DFT results

Calculations on ReRu4Ir3 [P3m1] (biaxially strained by -1% in the (11-20) plane) with DFT (PBEsol) yield a DOS within ~0.2 eV of EF of 0.736 states/eV per atom, an elastic strain energy of 6.780 meV atom⁻¹ and a mean biaxial stress (tension positive) of -7.869 GPa.

Calculations on SmPdGa3 [I-4m2] with DFT (PBE) yield a DOS within ~0.2 eV of EF of 1.909 states/eV per atom, a spin polarisation of the electronic states near the Fermi level of 74.36 % and a maximum local spin moment of 5.424 Bohr magnetons.

Calculations on CoPt2NiSi2 [R3m] (at 10 GPa) with rev-vdW-DF2 yield a DOS within ~0.2 eV of EF of 0.322 states/eV per atom.

With PBE+D4, we obtain for Ga2Sb2PAs3 [Cm] (using the Ga2Al2PAs3 cell parameters) a DOS within ~0.2 eV of EF of 0.318 states/eV per atom.

Calculations on Fe2Co4PbSi [R-3m] with r2SCAN meta-GGA yield a DOS within ~0.2 eV of EF of 0.472 states/eV per atom, a spin polarisation of the electronic states near the Fermi level of -28.62 % and a maximum local spin moment of 3.032 Bohr magnetons.

Calculations on ScTiC2 [R-3m] with PBE+SOC yield a DOS within ~0.2 eV of EF of 0.440 states/eV per atom and a mean magnitude of the group velocity on the Fermi surface of 5.593 10⁵ m/s.

With r2SCAN meta-GGA, we obtain for TaSi4C3Ge2 [R3m] a DOS within ~0.2 eV of EF of 0.349 states/eV per atom.

Calculations on ZnSiP2 [R3m] with DFT (PBEsol) yield a DOS within ~0.2 eV of EF of 0.144 states/eV per atom.

With PBE+D3(BJ), we obtain for zirconium trichloride [P63/mcm] (uniaxial strain ε = +0.75% along [1-100]) (remark: doubtful) a DOS within ~0.2 eV of EF of 0.386 states/eV per atom.

Calculations on FeNiB2 [Pmn21] (strained +4.5% in shear between [001] and [010]) with optB88-vdW (remark: doubtful) yield a DOS within ~0.2 eV of EF of 0.355 states/eV per atom.

Calculations on Ba2MnCoO6 [P4/mmm] with DFT (PBE) yield a DOS within ~0.2 eV of EF of 0.623 states/eV per atom, a spin polarisation of the electronic states near the Fermi level of 29.28 % and a maximum local spin moment of 2.295 Bohr magnetons.

With DFT (PBE), we obtain for Ir3Si [Pm-3m] a DOS within ~0.2 eV of EF of 0.978 states/eV per atom, a mean magnitude of the group velocity on the Fermi surface of 2.819 10⁵ m/s, an arithmetic mean of the Voigt and Reuss shear moduli of 134.4 GPa, a Hill-averaged Young's modulus of 351.0 GPa, an elastic constant C11 of 428.9 GPa and an elastic constant C12 of 236.6 GPa.

Calculations on Ga3B2P3Sb2 [R3m] with DFT-LDA (remark: doubtful: the k-mesh, or the interpolation on it, may be too coarse) yield a DOS within ~0.2 eV of EF of 0.113 states/eV per atom.

With DFT (PBE), we obtain for Ag6CSe [P-6m2] (under 12 GPa) a DOS within ~0.2 eV of EF of 0.257 states/eV per atom.

With DFT-LDA, we obtain for AuCu2SbO4 [P2/m] a DOS within ~0.2 eV of EF of 0.504 states/eV per atom.

With TPSS, we obtain for HfZr [Pm-3m] (at 3 GPa) a DOS within ~0.2 eV of EF of 1.621 states/eV per atom and a mean magnitude of the group velocity on the Fermi surface of 4.126 10⁵ m/s.

Calculations on Ag4PdAuSn2 [Pm] with DFT (PBE) yield a DOS within ~0.2 eV of EF of 0.310 states/eV per atom.

Calculations on MnCu3N [P4/mmm] with DFT-LDA (remark: not the ground state) yield a DOS within ~0.2 eV of EF of 0.396 states/eV per atom, a spin polarisation of the electronic states near the Fermi level of -55.18 % and a maximum local spin moment of 3.242 Bohr magnetons.

Calculations on beta-TaRu with PW91 yield a DOS within ~0.2 eV of EF of 1.440 states/eV per atom and a mean magnitude of the group velocity on the Fermi surface of 3.305 10⁵ m/s.

Calculations on HfZrW2Mo2 [Imm2] with WC yield a DOS within ~0.2 eV of EF of 0.489 states/eV per atom.

With r2SCAN meta-GGA, we obtain for Li2In [Cmcm] a DOS within ~0.2 eV of EF of 0.255 states/eV per atom, an arithmetic mean of the Voigt and Reuss shear moduli of 21.35 GPa, a Hill-averaged Young's modulus of 51.93 GPa, a νH of 0.216, a polycrystalline longitudinal sound velocity of 3.922 km/s and a S-wave velocity of the polycrystalline material of 2.360 km/s.

With rVV10, we obtain for HgSbSe2 [R-3m] a DOS within ~0.2 eV of EF of 0.516 states/eV per atom and a mean magnitude of the group velocity on the Fermi surface of 6.669 10⁵ m/s.

With DFT (PBEsol), we obtain for La2FeTiS6 [Fm-3m] (at 6 GPa) (remark: doubtful) a DOS within ~0.2 eV of EF of 0.213 states/eV per atom.

Calculations on Sr2MnRePb4 [I-4m2] with DFT-LDA yield a DOS within ~0.2 eV of EF of 0.793 states/eV per atom, a spin polarisation of the electronic states near the Fermi level of -8.84 % and a maximum local spin moment of 3.259 Bohr magnetons.